- bare Cu(111), reaction Ru(tmm)(CO)3 → Ru(tmm)(CO)2* + CO* (Ru(tmm)(CO)3 = tricarbonyl(trimethylenemethane)ruthenium) at a full inhibitor layer of p-toluidine (bound by toluidine → C7H8N* + ½ H2; 4.0 per nm²), 1.48 nm² cell: optB88-vdW//r2SCAN+rVV10 (remark: not checked against measurements; a surface atom is drawn up, over an unknown barrier; the inhibitors move aside, over an unknown barrier) reaction energy before product desorption, relative to the separated reactants 0.91 eV
- OH-terminated amorphous SiO₂ (4.1 OH nm⁻²), reaction [C8H17O3P]H* + MoCl5 → [C8H17O3P]MoCl4* + HCl at a full inhibitor layer of octylphosphonic acid (bound by OctPO3H2 + OH* → PC8H18O3* + H2O; 4.1 per nm²), less one molecule per cell,, 1.45 nm² of surface per supercell: r2SCAN+rVV10 (remark: not checked against measurements; a chelated product may be lower; one patch of a glass that a learned potential made; the reference layer relaxed to a lower form; the slab has a lower form) ΔEr for non-interacting reactants going to non-interacting products 0.94 eV
- bare TiN(100) surface, reaction Mo(cht)(CO)3 → C10H7MoO3* + H* (by C-H scission, on the surface's metal atoms; Mo(cht)(CO)3 = tricarbonyl(cycloheptatriene)molybdenum) at a full inhibitor layer of 3-hexyne (bound by hexyne → C6H9* + ½ H2; 2.8 per nm²), less one molecule per cell,, 1.78 nm² of surface per supercell: optB88-vdW//r2SCAN+rVV10 (remark: not checked against measurements; other bonds change too) reaction energy before product desorption, relative to the separated reactants -0.02 eV
- bare Ru(0001) surface, reaction [C3H3N2]* + Ru(tmm)(CO)3 → [C3H3N2]Ru(tmm)(CO)2* + CO (Ru(tmm)(CO)3 = tricarbonyl(trimethylenemethane)ruthenium) at a full inhibitor layer of imidazole (bound by imidazole → C3H3N2* + ½ H2; 4.4 per nm²), 1.57 nm² of surface per supercell: optB88-vdW//r2SCAN+rVV10 (remark: not checked against measurements) reaction energy before product desorption, relative to the separated reactants -0.15 eV
- OH-terminated amorphous HfO₂ (6.7 OH nm⁻²), reaction GeCl4 → GeCl3* + Cl*, 1.19 nm² of surface per supercell: r2SCAN+rVV10 (remark: not checked against measurements; one patch of a glass that a learned potential made) reaction energy before product desorption, relative to the separated reactants -1.51 eV
- hydroxyl-covered hexagonal La₂O₃(0001) (OH coverage 10.0 nm⁻²), reaction O-H* + Hf(NMe2)4 → O-Hf(NMe2)3* + HNMe2 (Hf(NMe2)4 = tetrakis(dimethylamido)hafnium) at a full inhibitor layer of aniline (bound by aniline + OH* → C6H6N* + H2O; 3.3 per nm²), 1.20 nm² of surface per supercell: r2SCAN+rVV10 (remark: not checked against measurements; a product has no bond to the surface, and might desorb; a surface atom is drawn up, over an unknown barrier; the slab has a lower form; the surface has many forms, and lower ones may exist) reaction energy before product desorption, relative to the separated reactants 1.29 eV
- amorphous MoO3 with 4.1 OH per nm² (a model of molybdenum's native oxide), reaction O-H* + Ru(tmm)(CO)3 → O-Ru(CO)3(tmm·H)* (Ru(tmm)(CO)3 = tricarbonyl(trimethylenemethane)ruthenium) at a full inhibitor layer of aniline (bound by aniline + OH* → C6H6N* + H2O; 2.7 per nm²), 1.46 nm² cell: optB88-vdW//r2SCAN+rVV10 (remark: not checked against measurements; a structure isn't fully relaxed; a surface atom is drawn up, over an unknown barrier; one patch of a glass that a learned potential made) reaction energy before product desorption, relative to the separated reactants -0.19 eV
- bare W(110) surface, reaction [C4H9S]* + MoCl5 → Cl* + [C4H9S]MoCl4 at a full inhibitor layer of butanethiol (bound by BuSH → C4H9S* + ½ H2; 6.1 per nm²), 1.48 nm² of surface per supercell: rev-vdW-DF2//r2SCAN+rVV10 (remark: not checked against measurements; other bonds change too) reaction energy before product desorption, relative to the separated reactants 0.16 eV
- bare Mo(110) surface, reaction MoF6 → MoF6* (between the inhibitors) at a full inhibitor layer of butanal (bound by butanal → C4H7O* + ½ H2; 5.9 per nm²), less one molecule per cell,, 1.54 nm² of surface per supercell: rev-vdW-DF2//r2SCAN+rVV10 (remark: not checked against measurements; other bonds change too) reaction energy before product desorption, relative to the separated reactants -2.02 eV
- amorphous Si₃N₄ with surface densities of 4.3 NH₂ and 4.3 NH per nm², reaction Ru(tmm)(CO)3 → Ru(tmm)(CO)2* + CO (Ru(tmm)(CO)3 = tricarbonyl(trimethylenemethane)ruthenium) at a full inhibitor layer of phenol (bound by phenol → C6H5O* + H*; 1.7 per nm²), less one molecule per cell,, 1.16 nm² of surface per supercell: r2SCAN+rVV10 (remark: not checked against measurements; its edge-sharing tetrahedra may be unusually reactive; one patch of a glass that a learned potential made; the slab has a lower form) reaction energy before product desorption, relative to the separated reactants 0.19 eV, ΔEr for non-interacting reactants going to non-interacting products 0.44 eV
- amorphous RuO₂ film on Ru(0001) bearing 3.8 OH/nm² (model of the native oxide on Ru), reaction AlMe2(OiPr) → C5H12AlO* + H* (by C-H scission; AlMe2(OiPr) = isopropoxodimethylaluminium), 1.57 nm² of surface per supercell: r2SCAN+rVV10 (remark: not checked against measurements; a structure isn't fully relaxed; one patch of a glass that a learned potential made; other bonds change too; the reference surface relaxed to a lower form) reaction energy before product desorption, relative to the separated reactants -2.60 eV
- wurtzite-type CoO(0001) surface with a bridging OH coverage of 5.7 nm⁻² (model of the native oxide of Co), reaction Mo(NtBu)2(NMe2)2 → Mo(NtBu)2(NMe2)* + NMe2* (Mo(NtBu)2(NMe2)2 = bis(tert-butylimido)bis(dimethylamido)molybdenum), 1.40 nm² of surface per supercell: rev-vdW-DF2//r2SCAN+rVV10 (remark: not checked against measurements; this method nearly closes the oxide's gap) reaction energy before product desorption, relative to the separated reactants -1.36 eV
- bare TiC(100) surface, reaction RuO4 → RuO2* + O* + O*, 1.21 nm² of surface per supercell: r2SCAN+rVV10 (remark: not checked against measurements; the path was followed in a higher electronic state) reaction energy before product desorption, relative to the separated reactants -5.79 eV
- NH₂- and H-passivated Si(100)-(2×1) with one of each on every dimer and the NH₂ groups lined up on a single side of the row, reaction N-H* + MoO2Cl2 → N-MoOCl2(OH)*, 1.18 nm² of surface per supercell: rev-vdW-DF2//r2SCAN+rVV10 (remark: not checked against measurements; other bonds change too) reaction energy before product desorption, relative to the separated reactants -1.33 eV
- Si0.5Ge0.5(100)-(2×1), with one H on each dimer atom, reaction Si-H* + GeCl4 → Si-GeCl3* + HCl, 1.22 nm² cell: r2SCAN+rVV10 (remark: not checked against measurements; one random arrangement of the alloy; other bonds change too) reaction energy before product desorption, relative to the separated reactants -0.44 eV, ΔEr for non-interacting reactants going to non-interacting products -0.29 eV, by-product desorption energy 0.15 eV